First-principles data

We ran r2SCAN+rVV10 on rescaled PBEsol geometries on a (10-10)-oriented surface of Ru (P63/mmc, No. 194) (terrace terminated by a closely spaced double layer, without reconstruction) (remark: not checked against measurements) and found that its surface energy γ is 3.55 J m-2.